Calculated properties

Within SevenNet-l3i5 (machine-learned potential), LiCaAlF6 (space group P312) is found to have an energy relative to the P-31c order of 1.256 meV/atom.